Formula, Space group, Case, Theory, Remark, Result
α-quartz SiO2(10-10) surface with 7.6 vicinal silanols/nm², -, "band of the Si-O stretch of OH bonded to Si (mixed with the motion of the slab's own bonds; the 3rd highest in wavenumber of 3 such; one mode per cell) at the reacting site after the step O-H* + HfCl4 → O-HfCl3* + HCl, cell area 1.3 nm²", r2SCAN+rVV10, not checked against measurements; the product may have lower forms, absolute IR intensity A per cell (E-field perpendicular to the surface) 3.9 km/mol
hexagonal La2O3, P-3m1, "Si on La's site next to a vacancy of O, charge 0, spin 1/2, on the O site with 4 La at a mean 2.39 Å, about Cs symmetry, nucleus: O with 1 Si at 1.71 Å and 3 La at 2.57 to 2.68 Å, 4.36 Å from the atom with the most spin, mean of 2 alike", HSE, this charge is never the stable one, ¹⁷O A-tensor eigenvalue of smallest magnitude -4.14 MHz; ¹⁷O HFC principal value A_ii (second largest in magnitude) -4.26 MHz; ¹⁷O A-tensor eigenvalue of largest magnitude -5.61 MHz; core-polarization contribution to the ¹⁷O isotropic hyperfine coupling constant 0.22 MHz
"aminated m-HfO2(001) surface with bridging NH2 and bridging OH coverages of 3.8 and 3.8 nm⁻², respectively", -, "N atom (in C8H25HfN4; bonded to H, 2 C and Hf; donating an H bond to O) of reacted Hf(NMe2)4 (turned into C8H25HfN4 (with H from the slab, on N and O)), surface coverage 0.95 nm⁻²", r2SCAN on r2SCAN+rVV10 geometries, "the surface is metastable, as it has a lower form; other products may be lower", "net Bader charge of the nitrogen atom in the ground state -1.24 e; final-state partial charge on N from Bader analysis, including the charge of the core hole -1.24 e; gain in QTAIM electron population of the adsorbate due to the core hole (exaggerates the charge transfer) 0.13"
ScAl, Pm-3m, Si on Al's site, r²SCAN, not checked against measurements, solution energy of Si relative to bulk Si and bulk Al 0.11 eV